Formula, System, Theory, Remark, Result
"La/V co-substituted HfO2 (monoclinic, P21/c) with cation fractions of 9.38% and 9.38%, respectively", "stress-free, one quasi-random Hf26La3V3O64 cell", r²SCAN+rVV10, -, effective coordination number of La 6.4; mean bond length of La 2.349 Å; effective coordination number of Hf 6.4; mean bond length of Hf 2.121 Å; effective coordination number of V 4.4; mean bond length of V 1.813 Å
"La/Sc co-doped ZrO2 (3.12/3.12 cat.%, antipolar o-phase, Pbca) with 1.56% of its O sites vacant for charge balance", "stress-free, one quasi-random Zr30LaScO63 cell", r²SCAN+rVV10, -, effective coordination number of La 6.3; mean bond length of La 2.403 Å; effective coordination number of Zr 6.7; mean bond length of Zr 2.146 Å; effective coordination number of Sc 6.7; mean bond length of Sc 2.171 Å
SrZrO3-based perovskite alloy with 1 La on the Sr sublattice and 1 N on the O sublattice per 8 formula units, "lowest arrangement found, stress-free, space group Pm", r²SCAN+rVV10, not checked against measurements, effective coordination number of La 7.1; largest displacement of La from its ideal site 0.22 Å; mean bond length of Zr 2.103 Å; shortest bond of Zr 2.079 Å; effective coordination number of Zr 6; largest displacement of Zr from its ideal site 0.05 Å
BaTiO3-based perovskite alloy with 3 La on the Ba sublattice and 3 Al on the Ti sublattice per 8 formula units, "one quasi-random cell, stress-free, space group Cm", r²SCAN+rVV10, not checked against measurements, effective coordination number of La 11.6; largest displacement of La from its ideal site 0.14 Å; mean bond length of Ti 1.962 Å; shortest bond of Ti 1.923 Å; effective coordination number of Ti 6; largest displacement of Ti from its ideal site 0.03 Å
polar orthorhombic (Pca21) HfO2 with La on 6.25% of the cation sites and compensating vacancies on 1.56% of the O sites, "(111) film at +3% biaxial strain, one quasi-random Hf30La2O63 cell", r²SCAN+rVV10, -, effective coordination number of La 6.6; mean bond length of La 2.413 Å; effective coordination number of Hf 6.4; mean bond length of Hf 2.135 Å; effective coordination number of O 3.2; mean bond length of O 2.143 Å